Computed values

Task: estimate the rVV10 result for PbMg2I3Br3 (Pm) (remark: doubtful: it includes the strain energy of another functional's geometry).
Answer: energy of mixing ΔE_mix (reference states: PbMg2I6 and PbMg2Br6, both in space group R3m) 7.908 meV per atom